LAK on r2SCAN geometries gives a Ga atom (bonded to 4 O; 2.69 Å from the defect) at interstitial H (charge -1; as H on metal; nearest metals In at 1.8 Å, In at 2.0 Å, Ga at 2.7 Å, Ga at 2.9 Å and Ga at 3.0 Å) in amorphous In-Ga oxide (In:Ga = 1:2) (remark: such values missed their lab check; a learned potential made the glass; usually not the lowest form at this charge) a quadrupole coupling C_Q of ⁷¹Ga of -15.7 MHz. hybrid DFT (HSE06) gives Ga_Si–K_i in quartz (SiO2) (space group P3221) (energetically preferred configuration in each charge state) (remark: depends on the cell's size; not checked against measurements) a relaxation volume (charge 0) of 46.6 Å³, a slope of the formation energy with tensile biaxial strain in the (001) plane (charge 0) of -198 meV/%, a slope of the formation energy with tensile strain under uniaxial stress along [100] (charge 0, minimum over orientations) of -130 meV/% and a slope of the formation energy with tensile strain under uniaxial stress along [100] (charge 0, maximum over orientations) of -63 meV/%.